## TlPbCuSiO4 (Pc)
Boltzmann equation in the hybrid HSE06 results
remark: relaxed again to a c axis 6% longer than its try's
fraction of the lattice thermal conductivity due to wave-like tunneling at 300 K with the HSE06 hybrid functional: 52 %
lattice thermal conductivity anisotropy ratio κ_max/κ_min at 300 K (BTE, HSE06): 1.84
lowest principal lattice thermal conductivity (LTC) at 300 K from an HSE06 phonon BTE calculation: 0.31 W/(m K)
mean fractional phonon linewidth ⟨Γ/ω⟩ at T = 300 K from HSE06: 7.0 %
average κL at 300 K (HSE06, BTE): 0.47 W/(m K)